Q: What does r²SCAN+rVV10 give for Al₂Se₅ (I4/m)?
A: The G is 26.9 GPa, the E-modulus is 62.2 GPa, the Poisson ratio (ν) is 0.16, the ρ_calc is 4.38 g cm⁻³, the K is 27.8 GPa and the universal anisotropy index (5G_V/GR + KV/KR − 6) is 0.47.

Q: What does r²SCAN+U give for MgTi2O4 (P1)?
A: The CBM effective mass is 12.00 mₑ.

Task: estimate the r²SCAN result for TaPd7 (I4/mmm).
Answer: imaginary dielectric function ε2 (interband only) at 3 eV 18 and imaginary dielectric function ε2 (interband only) at 5 eV 6.0

Q: What does r²SCAN give for Zn₂InGa₆ (P4/mmm)?
A: The width of the photon-energy range with hyperbolic dispersion is 0.00 eV and the absorptive part ε2 of the interband dielectric function averaged from 800 to 2500 nm is 88.

Q: What does r²SCAN+rVV10 give for Na2BaBr4 (Cmcm)?
A: The me* along a is 0.47 mₑ, the me* along b is 0.77 mₑ and the electron effective mass me* along the c direction is 1.0 mₑ.

Q: What does r²SCAN give for DyAgSb₂ (P4/nmm)?
A: The Dy 5d orbital occupancy per atom is 2.2, the EF-referenced center of mass of the occupied Dy 5d partial DOS is -2.63 eV, the Ag 4d orbital occupancy per atom is 9.8, the EF-referenced center of mass of the occupied Ag 4d partial DOS is -4.86 eV, the Sb 5s orbital occupancy per atom is 1.6 and the EF-referenced center of mass of the occupied Sb 5s partial DOS is -9.40 eV.

Task: estimate the r²SCAN result for BiRh₃O₆ (Cmmm).
Answer: unscreened Drude plasma frequency ħω_p 2.70 eV, minimum Drude plasma frequency over polarization directions 1.69 eV, solar-weighted absorptance of an optically thick sample 60 %, T_lum (film thickness 10 nm) 44 %, width of the photon-energy range with hyperbolic dispersion 0.35 eV and absorptive part ε2 of the interband dielectric function averaged from 800 to 2500 nm 14

Task: estimate the r²SCAN+rVV10 result for K₄NaCuO₂S (P4/mmm).
Answer: Cu–O nearest-neighbor distance 1.78 Å, Na–O nearest-neighbor distance 2.21 Å, K–O nearest-neighbor distance 2.65 Å and K–S nearest-neighbor distance 3.28 Å